According to RPBE on r2SCAN geometries, substitutional Pb on the Mo site at the maximum of the generalized stacking fault energy (GSFE) curve for 1/2[11-1] slip on the (112) plane in cubic molybdenum (space group Im-3m) (remark: not checked against measurements) has an E_seg at the site nearest the fault plane, negative for binding of -1.093 eV. At the optB88-vdW//rev-vdW-DF2 level, the (301) surface of Pt2Si (space group I4/mmm) (outer planes as cut: Pt/Si/Pt/Pt at depths of 0.0/0.3/0.6/1.3 Å, axes: 4.0 × 4.0 × 6.0 Å) (remark: not checked against measurements) shows a workfunction of 5.33 eV. In the lab, Pt2Si (I4/mmm) shows a work function of 5.6 eV (approximate mid-value of reported values). At the r²SCAN level, wurtzite-structure ZnO with 75% of its cation sites occupied by Mg (zero pressure, one Mg36Zn12O48 SQS, single-domain state) (remark: not checked against measurements) shows an elastic stiffness coefficient c11 (Voigt notation) of 204 GPa, an elastic stiffness coefficient c12 (Voigt notation) of 109 GPa, an elastic stiffness coefficient c13 (Voigt notation) of 99 GPa, an elastic stiffness coefficient c33 (Voigt notation) of 158 GPa and an elastic stiffness coefficient c44 (Voigt notation) of 54 GPa. At the ωB97M-V//r2SCAN+rVV10 level, the reaction BuNH2 → C4H10N* + H* (by N-H scission, opening one of the surface's Si-N bonds; BuNH2 = butylamine) on amorphous Si3N4, surface groups: 4.3 NH2/nm² + 4.3 NH/nm² (A = 1.16 nm² per cell) (remark: not checked against measurements; its edge-sharing tetrahedra may be unusually reactive; one patch of a glass that a learned potential made; the slab has a lower form) shows a ΔE, separated reactants → adsorbed products of -0.68 eV. According to r2SCAN+rVV10, H2O2 adsorbed on silicon (100)-(2×1) terminated with one Cl per dimer atom (adsorbed as the whole molecule, 0.85 per square nanometre) (remark: not checked against measurements; at best metastable, as a reacted form is lower in r2SCAN+rVV10) has an E_ads (negative for stable adsorption) of -0.26 eV. According to HSE06, the point defect H_i in monoclinic zirconia (most favourable atomic arrangement for each defect charge) (remark: not checked against measurements) has a Fermi level above E_V at which the stable charge state changes between +1 and -1, for a hydrostatic volume change of -1.5% of 4.055 eV, a Fermi level above E_V at which the stable charge state changes between +1 and -1, for a hydrostatic volume change of +1.5% of 4.016 eV, a Fermi level above E_V at which the stable charge state changes between +1 and -1, with +2% biaxial strain in the (001) plane of 3.967 eV, an ε(+1/-1) − E_VBM under [100] uniaxial stress at -1% strain of 4.075 eV and an ε(+1/-1) − E_VBM under [100] uniaxial stress at +1% strain of 3.977 eV. According to r2SCAN-D4//ωB97X-D3(BJ), gaseous ZnMe(SiH3) (name: methyl(silyl)zinc) (remark: not checked against measurements) has a vertical ionization potential of 8.91 eV and an adiabatic ionization energy of 8.44 eV. At the PBE0-D3(BJ)//ωB97X-D3(BJ) level, gaseous Zr(SiH3)Cl3 (name: trichloro(silyl)zirconium) (remark: not checked against measurements) shows a vertical ionization potential of 9.46 eV, an adiabatic ionization energy of 8.79 eV, an EA_vert of 1.39 eV, an EA_ad of 1.80 eV and a vertical electron detachment energy of the anion of 2.19 eV. According to r2SCAN+rVV10, ferroelectric orthorhombic (Pca2_1) Hf0.5Zr0.5O2(001) sandwiched between short-circuited Si-terminated CoSi2(001) electrodes (8 cation planes thick, ordered alloy, fluorite-type CoSi2 strained to fit the film, abrupt single-domain model, polarization counted from cubic fluorite, at the interface that the polarization points toward) (remark: not checked against measurements; the electrode is strained by up to 5.1%) has a density of atomic contacts across the interface between film-side O and electrode-side Si of 7.6 per nm², a minimum O(film)–Si(electrode) interatomic distance d_min of 1.73 Å, an average length of interfacial contacts between O atoms of the film and Si atoms of the electrode of 1.73 Å, a density of atomic contacts across the interface between film-side Hf and electrode-side Si of 15.1 per nm², a minimum Hf(film)–Si(electrode) interatomic distance d_min of 2.82 Å and an average length of interfacial contacts between Hf atoms of the film and Si atoms of the electrode of 2.96 Å. According to transition-state theory on optB88-vdW//r2SCAN+rVV10, the reaction [C2H5O]* + MoO2Cl2 → Cl* + [C2H5O]MoO2Cl at a full inhibitor layer of ethanol (bound by EtOH → C2H5O* + H*; 5.1 per nm²) on bare C54-phase TiSi2(001) (A = 1.57 nm², P = 10 Pa) (remark: not checked against measurements; from a constrained structure, not a true saddle; the slab has a lower form; the top may be a constrained point on the way into the layer; with estimated vibrations) has an Arrhenius activation energy E_a with the adsorbed state as initial state, T = 400 °C of 0.62 eV, a log k (base 10, k in s⁻¹) for the surface reaction from the adsorbed state at 400 °C of 7.1 and a log10 of the reaction probability per surface collision at 400 °C of -5.3. According to PBE0-D3(BJ), gaseous Se(SiH3)2 has a central-atom-to-ligand Se-Si distance of 2.276 Å, an IAO atomic charge at the Se center of -0.35 e and a central-atom Se charge from Bader charge analysis of -1.24 e. According to B2GP-PLYP-D3(BJ)//ωB97X-D3(BJ), the gas-phase dissociation Ru(EtCp)Me(CO) → Ru(EtCp)(CO) + CH3 (remark: not checked against measurements) has a bond cleavage energy at 0 K of 2.61 eV. According to rev-vdW-DF2, the reaction CH2OH* → CHOH* + H* on Ni/Si-terminated NiSi(010) (axes b < a < c) has a C–H distance in the transition state, breaking bond of 1.80 Å, a magnitude of the imaginary frequency at the transition state in the rigid-slab approximation of 669 1/cm, a Bader charge on the adsorbate in the transition state (net) of -0.94 e and a ΔZPE‡ (forward) of -0.16 eV. At the r²SCAN level, an O atom (bonded to 2 In and 1 Ga; 3.04 Å from the defect) at an O vacancy holding one H (charge +1; as H on metal; the missing O was bonded to 1 In and 2 Ga; nearest metals Ga at 1.8 Å, Ga at 2.2 Å, In at 2.3 Å, In at 3.2 Å and Ga at 3.2 Å) in amorphous In-Ga oxide (In:Ga = 3:1) (remark: such values missed their lab check; a learned potential made the glass) shows a ¹⁷O quadrupolar coupling constant C_Q of 5.19 MHz and an asymmetry η_Q of the quadrupole coupling tensor of 0.00. According to ωB97M-V//ωB97X-D3(BJ), gaseous IrCp(CO)(NCMe) (name: (acetonitrile)(carbonyl)(cyclopentadienyl)iridium) has a positive-ion energy change on relaxing from the neutral's geometry of -0.19 eV. At the HSE06 on r2SCAN geometries level, an H on metal at interstitial H (charge -1) in gallium zinc oxide (amorphous, 1 Ga per 2 Zn) (remark: such values missed their lab check, which had only other elements; a learned potential made the glass; some sites include a lasting rearrangement of the glass; most sites probably have a lower form) shows an unsigned quadrupolar coupling C_Q of the ²H nucleus, average of 8 sites of 0.061 MHz, a smallest absolute ²H quadrupole coupling constant C_Q among 8 sites of 0.042 MHz, a ²H C_Q magnitude (max. of 8 sites) of 0.079 MHz and a 1σ dispersion in the magnitude of C_Q (e²qQ/h) for ²H over 8 sites of 0.010 MHz. According to r2SCAN + T-matrix and Boltzmann transport, the point defect S_As in aluminum arsenide (defect charge +1, carrier-phonon scattering not included) (remark: this method missed its lab check on dopants that give free carriers; the defect's scattering is probably a little low) has a critical defect concentration for a 10% drop in κ_L at 300 K of 1.1e+19 per cm³ and a critical defect concentration for a 50% drop in κ_L at 300 K of 2e+20 per cm³. At the ωB97M-V//ωB97X-D3(BJ) level, gaseous Co(CO)4 (name: tetracarbonylcobalt) (remark: not checked against measurements; the double hybrid and the other functionals disagree) shows an EA_vert of 1.66 eV, an EA_ad of 2.27 eV and a vertical electron detachment energy of the anion of 2.92 eV. According to transition-state theory on ωB97M-V//r2SCAN+rVV10, pentakis(dimethylamido)tantalum adsorbed on a full inhibitor layer of acetic acid (bound by AcOH + OH* → C2H3O2* + H2O; 0.7 per nm²) on methylated amorphous SiO2 (a model of SiOCH), with 2.8 Si-CH3 and 1.4 OH per nm² (1.45 nm² cell, gas at 10 Pa) (remark: not checked against measurements; one patch of a glass that a learned potential made; the slab may have a lower form; with estimated vibrations) has a log10 of the equilibrium site occupancy (fraction of sites) by the intact molecule at 250 °C, neglecting reactions of -9.5. According to vdW-DF2, CF2 adsorbed on TiN(111), with a full layer of O in the places of the next N, and H on one O in three (coverage 1.08 per nm², intact) (remark: an idealized termination; at best metastable, as a reacted form is lower in r2SCAN+rVV10) has a shortest adsorbate–surface C–Ti distance of 2.18 Å. According to TASK on r2SCAN+rVV10 geometries, Nb-doped 2H-WS2 (P63/mmc) with 2% of W sites substituted (3.7×10²⁰ cm⁻³) (non-SOC calculation, bulk layered phase, ordered array of charge-neutral dopants, undoped lattice constants from r2SCAN+rVV10) (remark: the same calculation in HSE06 missed its lab check) has a hole effective mass from the plasma frequency of 0.693 m_0 and a ħω_p of 0.855 eV. According to LAK on r2SCAN geometries, an In atom (bonded to 5 O; 3.20 Å from the defect) at interstitial H (charge -1; as H on metal; nearest metals Zn at 1.6 Å, Zn at 1.7 Å, In at 3.2 Å, In at 3.2 Å and Ga at 3.3 Å) in non-crystalline InGaZnO4 (remark: such values missed their lab check, which had only other elements; a learned potential made the glass; usually not the lowest form at this charge) has a ¹¹⁵In quadrupolar coupling constant C_Q of -141 MHz. According to PBEsol on HSE06 geometries, the mean line of the regular O atoms inside the amorphous SiO2 in a stack of SiO2/Si(001) (model 3) (remark: one small model of the interface) has an RMS deviation of per-atom initial-state O 1s shifts from their mean of 0.16 eV. At the transition-state theory on r2SCAN+rVV10 level, one CO molecule in hydrogenated amorphous silicon nitride (SiN:H) with 20% H (modelled as Si44N62H26) (at one cell's bottleneck, centred 1.47 Å from the nearest atom of the undisturbed glass, closest contact C to H 1.99 Å) (remark: not checked against measurements; the glass is a bond-switching model; for the intact gas, which may also react with the glass; what the saddle joins is unconfirmed; uncertain by an order of magnitude or more; a real film may be far more permeable) shows a log10 of that cell's dilute-gas permeability in mol/(m s Pa) at 25 °C of -70.4, a log10 of that cell's dilute-gas permeability in mol/(m s Pa) at 200 °C of -50.2 and a log10 of that cell's dilute-gas permeability in mol/(m s Pa) at 400 °C of -39.9. According to RPBE on r2SCAN+rVV10 geometries, one Pd atom on free-standing graphene with a six-atom hole (one ring) whose 6 rim atoms are replaced by O (remark: not checked against measurements) has a through-plane migration barrier across the sheet from the landing site of 0.99 eV. At the scalar-relativistic ωB97M-V level, an isolated Cr⁰–Ag⁰ atom pair (pair energy minus the sum of the isolated-atom energies, lowest state found) (remark: not checked against measurements) shows an interatomic potential at 2 Å of 0.630 eV, an interatomic potential at 2.2 Å of -0.709 eV and an interatomic potential at 2.4 Å of -1.229 eV. According to binary-encounter-Bethe (BEB) theory on Hartree-Fock orbitals with an ωB97M-V threshold, gaseous HfMeCl2 (name: dichloro(methyl)hafnium) (remark: not checked against measurements; Hartree-Fock's electronic state may differ from DFT's) has a Maxwell-averaged electron ionisation rate coefficient ⟨σv⟩ at T_e = 2 eV of 4.9e-16 m³/s, a Maxwell-averaged electron ionisation rate coefficient ⟨σv⟩ at T_e = 3 eV of 3.3e-15 m³/s, a Maxwell-averaged electron ionisation rate coefficient ⟨σv⟩ at T_e = 5 eV of 2e-14 m³/s and a Maxwell-averaged electron ionisation rate coefficient ⟨σv⟩ at T_e = 10 eV of 1e-13 m³/s. At the RPBE//r2SCAN+rVV10 level, the reaction PH2C(CH3)3(g) → PHC(CH3)3* + H* (dissociative adsorption) at the two atoms of one dimer (bare As and bare As) on β phase of the clean GaAs(001)-c(4×4) surface (central dimer of the block, 1.28 nm² surface cell) (remark: not checked against measurements; other bonds change too) shows a reaction energy with the separated reactants as the zero of energy, to the product of 1.62 eV. At the r2SCAN+rVV10//rev-vdW-DF2 level, the reaction iPr-dad* → CH3CH(CH3)NCHCH* + CH3CH(CH3)N* on Si-terminated NiSi2(111) (iPr-dad: 1,4-diisopropyl-1,4-diazabutadiene) (remark: not checked against measurements) shows a Δ_rE for separately adsorbed species of 0.54 eV. According to HSE06, the point defect B_i in monoclinic hafnium oxide (charge -2, spin 1/2, about C1 symmetry, nucleus: O with 4 Hf at 2.12 to 2.27 Å, 2.64 Å from the atom with the most spin) (remark: this charge is never the stable one) has a smallest-magnitude principal value of the ¹⁷O hyperfine tensor of -33.7 MHz, an oxygen-17 hyperfine interaction tensor eigenvalue with the middle absolute value of -33.9 MHz, a ¹⁷O HFC principal value A_ii (greatest in magnitude) of -60.8 MHz and a core correction A_1c to the ¹⁷O Fermi-contact hyperfine coupling of 6.80 MHz. At the r2SCAN+rVV10 in VASP level, HCOOH adsorbate on a distorted, bare cubic TaN(100) slab (adsorbed as the whole molecule, 0.65 per square nanometre) (remark: this method missed its lab check; the thin slab distorts; the surface is metastable, as it has a lower form; at best metastable, as a reacted form is lower in r2SCAN+rVV10) shows an E_ads (negative for stable adsorption) of -1.90 eV. At the rev-vdW-DF2 with HSE06 band edges level, the point defect Cl_S in triclinic ordered GeSe0.75S0.25 (space group P-1) (ordered alloy, chemical potentials referenced to the elemental phases) (remark: not checked against measurements) shows a formation energy (E_F = E_g/2) of -0.11 eV and a most stable charge state with the Fermi level at midgap of 1 e.